- Sr$_{2}$Ca$_{4}$TeSe$_{5}$ in C2, shear strain of +1.12% between the [100] and [010] directions: DFT-HSE06 mean distance to the nearest neighbour 3.006 Å, shortest distance from Te to its first shell of neighbours 3.083 Å, longest distance from Te to its first shell of neighbours 3.226 Å
- Cs2KLaF6 in Fm-3m: DFT-HSE06 volume 23.4 Å³ per atom